DFT results

PBEsol+D3 run on AlAsIn2P2 in #156, (11-20) facet, 6.2 Å thick film finished: electron affinity = 4.64 eV
LDA run on Al5GaN6, (10-10) surface slab, thickness ≈ 9 Å, indexed as {11-20} in the underlying hexagonal cell finished: electron affinity = 3.28 eV
GGA-PBE run on Cd3Hg2S3Se2 in R3m, (11-20) surface, 6.4 Å film finished: electron affinity = 4.44 eV
GGA-PBE run on WSTe, sheet (remark: doubtful) finished: electron affinity = 3.07 eV
PBE+D3(BJ) run on BiSbSeTe2 in #11, 2D sheet, 2-layer slab finished: electron affinity = 4.47 eV
LDA run on trigonal LN, (11-20) facet, 5.1 Å thick film finished: electron affinity = 3.38 eV; vs experiment: LiNbO3 (R3c): electron affinity = 1.5 eV
GGA-PBEsol run on mercuric sulfide (HgS), (110) surface slab, film thickness ~12 Å finished: electron affinity = 5.12 eV
SCAN run on chalcopyrite AGSe, (1 1 0) facet, 8.4 Å thick film finished: electron affinity = 4.15 eV
PBEsol+D3(BJ) run on AsGa3Sb2 in #44, (0 1 0) facet, 19.3 Å thick film finished: electron affinity = 4.26 eV
GGA-PBE run on HfO4Sn in #65, (1 0 0) facet, 10.3 Å thick film finished: electron affinity = 6.23 eV
GGA-PBEsol run on rubidium monoxide (Rb2O) in #166, (10-11) facet, 14.6 Å thick film finished: electron affinity = 1.41 eV
PBE+D3(BJ) run on gallium(II) sulfide (GaS) in #166, 2D sheet, 3-layer slab finished: electron affinity = 3.88 eV
r²SCAN run on MoSeTe in #164, 2D sheet, 1-layer slab (remark: doubtful) finished: electron affinity = 3.39 eV
rVV10 run on HfNBr in Pmmn, sheet, 3 layers finished: electron affinity = 4.00 eV
optB88-vdW run on ordered PdTe0.5Se1.5 in #4, 2D sheet, 2-layer slab (remark: doubtful) finished: electron affinity = 4.35 eV
GGA-PBE run on Al3As2Bi in #119, (1 0 0) facet, 8.3 Å thick film finished: electron affinity = 4.15 eV
r2SCAN+D3(BJ) run on beta-gallium(II) selenide in #194, 2D sheet, 3-layer slab finished: electron affinity = 3.86 eV; vs experiment: GaSe (phase not stated): electron affinity = 3.35 eV
LAK run on ordered Mg0.2Cd0.6Zn0.2Te in #160, (11-20) facet, 9.0 Å thick film finished: electron affinity = 3.35 eV
GGA-PBE run on Al6Te2SSe3, sheet (remark: doubtful) finished: electron affinity = 3.65 eV
r²SCAN run on ordered Cd0.2Zn0.8S in #160, (11-20) facet, 3.8 Å thick film finished: electron affinity = 3.26 eV
r2SCAN+rVV10 run on Pb4TeSSe2 in I4/mmm, (100) surface, 6.2 Å film finished: electron affinity = 3.02 eV
PBE0@PBE run on beta-NOTa, (0 0 1) facet, 7.7 Å thick film finished: electron affinity = 4.20 eV
rev-vdW-DF2 run on Ge3SSeTe in #8, (0 1 0) facet, 6.0 Å thick film finished: electron affinity = 4.54 eV
PW91 run on SrCa2F6 in P-3m1, (10-10) surface, 10.2 Å film finished: electron affinity = 0.68 eV